OH-terminated anatase TiO₂(001) (4.7 terminal OH nm⁻²), surface Ti atom (bonded to 5 O, and to O of the adsorbate; 1.6 Å below the adsorbate-free surface's top heavy atom) beside intact adsorbed acetylacetone (enol), at a coverage of 0.78/nm²; r2SCAN ΔSCF on r2SCAN+rVV10 geometries (remark: the real surface's full reconstruction is left out; its calibration, in a metal, may not carry over; less sure, as electrons probably drifted into a level that the hole pulls down; less sure for a transition metal in a compound); Ti 2p3/2 binding energy (referenced to the vacuum level of the adsorbate-free surface, calibrated to one measured line): 463.52 eV